r²SCAN gives a Ge vacancy near the GeO2/Ge(001) interface (2.1 Å into the Ge from interface 1, at a site bonded to 4 Ge) (remark: one site in one model; the defect moves or rebonds away from this site; includes a wider rearrangement of the stack; not converged with the cell's size; the same calculation in HSE06 missed its lab check) a thermodynamic transition level ε(0/-1) relative to the Ge valence band maximum of 0.01 eV and a thermodynamic transition level ε(-1/-2) relative to the Ge valence band maximum of 0.21 eV.
r²SCAN gives O_i close to the Ge(001)–HfO2 boundary (0.5 Å into the Ge from interface 1, the upper (001) face of Ge against HfO2, bonded to 2 Ge at charge +2, bonded to 1 Ge + 1 Hf at charge -2) (remark: one site in one model; a metastable level in HSE06; the defect moves or rebonds away from this site; its depth differs with its charge; the same calculation in HSE06 missed its lab check) a thermodynamic transition level ε(-1/-2) relative to the Ge valence band maximum of 0.10 eV.
HSE06 predicts that B≡Ge3 in place of •Ge≡Ge3 near the (001) Ge/Al2O3 interface (depth 0.5 Å in the Ge, lower (001) face against Al2O3, interface 2) (remark: one site in one model; this method missed its lab check) has a thermodynamic transition level ε(0/-1) relative to the Ge valence band maximum of 0.42 eV.